Simulation summary

a bilayer of ZrSSe (S-Zr-Se from the bottom) on ZrS2 in AbC BaC stacking, sites lettered from the bottom, anions in capitals, strained to a common lattice by HSE06 on r2SCAN+rVV10 geometries (remark: not checked against measurements) => theoretical band gap 1.3 eV
gaseous Ga(NHMe)3, name: tris(methylamido)gallium by CCSD(T)//ωB97X-D3(BJ) => vertical ionization energy 8.26 eV
a-Ga-Zn-O (cation ratio Ga:Zn = 5:1), O atom (bonded to 2 Ga and 1 Zn; 3.30 Å from the defect) at an O vacancy holding two H (charge 0; as two H on metals; the missing O was bonded to 3 Ga; nearest metals Ga at 1.7 Å, Ga at 1.9 Å, Ga at 2.1 Å, Zn at 2.9 Å and Ga at 3.0 Å) by r2SCAN meta-GGA (remark: not checked against measurements; a learned potential made the glass; with the core hole its sign may differ) => initial-state O 1s binding-energy shift (relative to its element's mean in the defect-free film) -0.18 eV, initial-state O 1s binding-energy shift (relative to the same atom without the defect) 0.02 eV
corundum (Al₂O₃), Ca–Hf complex (CaAl–HfAl), charge +1, spin 1/2, about C1 symmetry, nucleus: O with 4 Al at 1.84 to 1.98 Å, 2.79 Å from the atom with the most spin by r2SCAN on HSE06 geometries => quadrupole coupling eQVzz/h of ¹⁷O 1.92 MHz, net spin on the atom (in its Voronoi cell) 0.030 electrons
a bilayer of MoSSe (Se-Mo-S from the bottom) on MoSSe (S-Mo-Se from the bottom) midway between AbA BcB and AbA CaC stacking, at +4% biaxial strain, sites lettered from the bottom, anions in capitals by DFT-LDA (remark: not checked against measurements) => energy relative to AbA BcB stacking 22.20 meV per unit cell, interlayer spacing between the facing atomic planes 3.156 Å
In_Si–H complex near the SiO₂/Si(001) interface (model 3), 3.4 Å from interface 1 on the Si side by r2SCAN meta-GGA (remark: one site in one model; shallow levels aren't counted) => stable charge across the gap of Si 0.00 e
(101)-oriented alpha-cristobalite SiO₂ with 4.9 Q3 Si-OH surface sites per nm², band of the antisymmetric N-C stretch of CH2 bonded to C and N (mixed with the rock of CH3 bonded to C; 3 modes per cell) at the reacting site after the step O-H* + Hf(NEt2)4 → O-Hf(NEt2)3* + HNEt2, computational cell 1.6 nm² in area by rev-vdW-DF2 (remark: such values missed their lab check in r2SCAN+rVV10; the product may have lower forms) => harmonic wavenumber (intensity-weighted mean) 1121 cm-1
Wulff-shaped particle of tetragonal (P42/nmc) HfO2, Δμ_H2O = -1.5 eV relative to a free H2O molecule at 0 K, bulk and surface energies only by r2SCAN+rVV10 (remark: this method missed its lab check; rough under about 2 nm) => equivalent sphere diameter below which it is more stable than the monoclinic (P21/c) phase (at that phase's density) 0.72 nm
threefold-coordinated As with a dangling bond, bonded to one As, one Ga and one In, near the interface of Al₂O₃ on the As-terminated In₀.₅Ga₀.₅As(001) surface, 1.4 Å into the In0.5Ga0.5As from interface 2, the lower As-terminated (001) face of In0.5Ga0.5As against Al2O3, total charge 0, reaction: among the atoms of As-H + HCl, a step that breaks As-H, As-H and Ga-As and forms As-As and H-H by HSE06 hybrid DFT (remark: one path at one site in one model; a more direct path may be much lower; not checked against measurements) => energy of the transition state relative to the neutral passivated site alone and HCl in the gas 1.37 eV
a-In-Ga-O (cation ratio In:Ga = 3:1), O atom (bonded to 4 In; 3.17 Å from the defect) at an O vacancy with one H 2.6 Å away (charge -1; as H on metal; the missing O was bonded to 3 In; the metals nearest to the vacant site are In at 1.6 Å, In at 2.2 Å, In at 2.5 Å, In at 2.8 Å and Ga at 3.0 Å) by HSE06 on r2SCAN geometries (remark: such values missed their lab check; a learned potential made the glass; it may ionize in a larger cell; metals trap two of the electrons, and in HSE06 such forms are almost never as stable as charge +1) => quadrupole coupling C_Q of ¹⁷O 3.71 MHz
Co in P6₃/mmc, Sᵢ migration, ferromagnetic, highest transition state on the 3D diffusion path, S with 9 Co neighbors by RPBE (remark: rough, from a coarse k-mesh) => relaxation volume 18.5 Å³
Al-site-doped AlP (F-43m) with 7.6×10²⁰ Be atoms per cm³ (3.12% of that sublattice), non-SOC calculation, ordered array of neutral impurities, host at its undoped r2SCAN lattice constants by LAK on r2SCAN geometries (remark: not checked against measurements) => Fermi level below the valence band edge (undoped host with as many holes in jellium) 0.128 eV
initially bare Mo(100), after adsorbing 2.5 Br per nm², reaction Br(g) → Br(surface), 0.79 nm² cell by RPBE//r2SCAN+rVV10 (remark: r2SCAN+rVV10 missed its lab check; r2SCAN+rVV10's magnetism here may be an artefact) => mean reaction energy (from zero up to this coverage) -3.67 eV
gas-phase dissociative electron attachment e⁻ + SeH(NHtBu) → SeH + NHtBu⁻ by B2GP-PLYP-D3(BJ)//ωB97X-D3(BJ) (remark: not checked against measurements) => thermochemical threshold energy at 0 K 1.49 eV
amorphous mixed oxide of indium, gallium and zinc in the atomic proportions 2:3:1, O atom (neighbours Ga at 1.94 Å (which has 5 O), Ga at 1.95 Å (5 O), Ga at 2.15 Å (5 O), In at 2.18 Å (5 O); 2.49 Å from the defect) at an O vacancy (charge 0; the missing O was bonded to 1 In and 2 Ga; nearest metals Ga at 1.5 Å, Ga at 1.5 Å, In at 2.3 Å, Ga at 2.7 Å and Ga at 3.5 Å), broadened by 1 eV, energy scale aligned to the experimental peak of ZnO by LAK with a full core hole on r2SCAN geometries (remark: such values missed their lab check; a learned potential made the glass) => onset of the O K-edge absorption (where the cross-section reaches 0.25 Mb) 532.25 eV, centroid of the O K-edge absorption (over 528 to 548 eV) 538.88 eV, peak energy of the O K-edge absorption (1st of 2 peaks) 535.0 eV, peak energy of the O K-edge absorption (2nd of 2 peaks) 540.8 eV
amorphous Ga2O3, reaction Ga-O + H2 → Ga-H + H-O of one molecule with one Ga-O bond, at one 1.87 Å bond picked as typical, with the attacked Ga bonded to 4 O, and the leaving O to 3 Ga at angles of 111° and 121° to the bond, at the transition state by r2SCAN+rVV10 (remark: a learned potential made the glass; other bonds change too; reducing the cations instead may be far more favourable) => distance from the attacked Ga to the leaving O 3.10 Å, distance from the attacked Ga to the molecule's attacking H 1.72 Å, distance from the molecule's attacking H to the transferred H 0.87 Å, distance from the leaving O to the transferred H 1.35 Å
the gas-phase addition Nb((CH3)3CN)(N(CH3)2)3 + SiH2Cl2 → Nb(SiH2ClNC(CH3)3)(N(CH3)2)3Cl by ωB97X-D3(BJ) => Si-Cl distance (broken bond, in the product) 5.52 Å, Si-Cl Mayer bond order (broken bond, in the product) 0.00, Nb-Cl distance (new bond in the product) 2.49 Å, Nb-Cl Mayer bond order (new bond in the product) 1.07, Si-N distance (new bond in the product) 1.71 Å, Si-N Mayer bond order (new bond in the product) 1.12
N solute at the Σ5(210)[001] STGB in fcc Au, area per solute atom of 0.76 nm² by r2SCAN meta-GGA (remark: only its sign was checked against measurements) => Rice-Wang change in the work of separation per solute atom (negative if embrittling) (solute at its most stable site on either fracture surface) -0.65 eV, change in the work of separation per area (solute at its most stable site on either fracture surface) -0.14 J/m²
a-In-Zn-O (cation ratio In:Zn = 1:3), O atom (bonded to 1 In and 2 Zn; to 1 In and 3 Zn without the defect; 2.88 Å from the defect) at an O vacancy (charge +2; the missing O was bonded to 1 In and 3 Zn; nearest metals Zn at 2.2 Å, Zn at 2.2 Å, In at 2.6 Å, Zn at 2.6 Å and Zn at 3.5 Å) by r2SCAN meta-GGA (remark: such values missed their lab check; a learned potential made the glass; the sign means little, as η is near 1) => quadrupole coupling C_Q of ¹⁷O -3.87 MHz, field-gradient asymmetry η 0.92
amorphous In-Ga-Zn oxide (In:Ga:Zn = 2:1:1), Ga atom (with a share of the trapped electrons; neighbours O at 1.91, 1.96 and 2.05 Å; nearest metal Zn at 2.49 Å; 1.65 Å from the defect) at an O vacancy holding one H (charge -1; as H on metal; the missing O was bonded to 1 Ga and 2 Zn; nearest metals Zn at 1.6 Å, Ga at 1.6 Å, Zn at 2.6 Å, Zn at 2.7 Å and Zn at 3.4 Å) by r2SCAN ΔSCF (remark: not checked against measurements; a learned potential made the glass; it may ionize in a larger cell; metals trap two of the electrons, and in HSE06 such forms are almost never as stable as charge +1; without the cell's charged background, about 0.2 eV higher per unit of positive charge) => core-level Ga 2p binding-energy shift (relative to its element's mean in the defect-free film) -0.39 eV
InP, substitutional W on the In site (WIn), ground-state configuration in each charge state by HSE06 hybrid DFT => isotropic principal value of the elastic dipole (positive if it expands the crystal) (charge 0) -4.3 eV
aqueous [Ru(C4H3O6)(OH)(H2O)2], octahedral, triplet, ligand bound by 1 alcohol O and 2 carboxyl O, protonated at alcohol O; ligand, in any protonation state: L-tartrate by ωB97M-V/SMD//B3LYP-D4 with 12 explicit outer waters => total intrinsic atomic orbital charge on the outer waters 0.18 e
antiferrodistortive TiSrO₃, substitutional Ru on the Ti site (RuTi), spin-polarized, total moment 3 μB at charge state +1 and 2 μB at charge state 0 by r2SCAN meta-GGA (remark: depends on the cell's size; may include a distortion of the host itself; such energies were too low in their lab check) => vertical emission energy if radiative (electron capture at charge +1) 0.13 eV, vertical photoionization energy (electron release from charge 0) 1.59 eV, vertical emission energy if radiative (hole capture at charge 0) 0.72 eV, vertical photoionization energy (hole release from charge +1) 2.17 eV
CoSi in P2₁3, H at an interstitial site (Hᵢ), most stable position, H coordination: 3 Co + 3 Si, H source: H₂(g) by RPBE on rescaled r2SCAN geometries (remark: not checked against measurements) => solution energy (without zero-point energy) 0.94 eV, solution energy (with zero-point energy from r2SCAN) 1.02 eV
gaseous PbI2, name: lead diiodide by G0W0@ωB97X-D3(BJ)//ωB97X-D3(BJ) (remark: not checked against measurements) => binding energy of occupied level 8 (counted from the highest, with levels of like energy grouped) 21.1 eV
elementary step CH₂C(C)CH* → CH₂CC* + CH* over Al/Cu-terminated η2-CuAl(001) with lattice axes ordered b < c < a by harmonic transition-state theory on r2SCAN+rVV10//rev-vdW-DF2 (remark: the same calculation in rev-vdW-DF2 missed its lab check on barriers) => log10 of the forward rate constant in s⁻¹ (200 °C) -0.8, log10 of the forward rate constant in s⁻¹ (300 °C) 1.6, log10 of the forward rate constant in s⁻¹ (400 °C) 3.4, log10 of the backward rate constant in s⁻¹ (300 °C, per site at unit coverages) -1.4
subsurface B_i beneath Al/Rh-terminated RhAl(110), 1.3 B/nm², most stable site at depth ≤ 2.15 Å by BEEF-vdW on rescaled rev-vdW-DF2 geometries (remark: the same calculation in rev-vdW-DF2 missed its lab check on pure metals) => absorption energy (B taken from gaseous BH3 minus 3/2 H2, negative if exothermic) 0.68 eV, energy relative to B on the surface 0.77 eV
transition structure for formation of RuHCl₃ and SiCl(CH₃)₃ via gas-phase ligand exchange of RuCl₄ with SiH(CH₃)₃, via the spin-singlet route by ωB97X-D3(BJ) => Si-Cl distance (forming bond) 2.44 Å, Si-Cl Mayer bond order (forming bond) 0.48
reaction Ru(tmm)* → Ru* + tmm* on Al/Ru-terminated RuAl(110), tmm: trimethylenemethane by RPBE//rev-vdW-DF2 (remark: this method puts whole depositions too far uphill) => reaction energy (each species adsorbed separately) 0.39 eV
amorphous mixed oxide of indium, gallium and zinc in the atomic proportions 1:3:6, O atom (bonded to 2 Ga and 1 Zn; 2.63 Å from the defect) at an O vacancy (charge 0; the missing O was bonded to 2 Ga and 1 Zn; nearest metals Ga at 1.5 Å, Ga at 1.6 Å, Zn at 2.4 Å, Ga at 3.3 Å and Zn at 3.5 Å) by LAK on r2SCAN geometries (remark: such values missed their lab check; a learned potential made the glass) => quadrupole coupling C_Q of ¹⁷O 4.98 MHz
monoclinic ZrO2 in P21/c, C on O's site next to Ca on Zr's site, charge +4, at a 3-fold site of O, C1 symmetry by r2SCAN meta-GGA => mean distance from C to 3 O neighbours (for the defect's C) 1.280 Å, net spin moment 0 μB
MgO, Li–N complex (LiMg–NO), charge +1, spin 1/2, about C1 symmetry, nucleus: Li with 1 N at 1.90 Å and 5 O at 1.92 to 2.30 Å, part of the defect, 1.9 Å from the atom with the most spin by HSE06 hybrid DFT (remark: this charge is never the stable one) => isotropic ⁷Li hyperfine coupling a -2.36 MHz, axial ⁷Li hyperfine coupling b (A∥ = a + 2b) 2.62 MHz, quadrupole coupling eQVzz/h of ⁷Li 0.18 MHz, net spin on the atom (in its Voronoi cell) -0.002 electrons, net p spin on the atom (in its PAW sphere) -0.001 electrons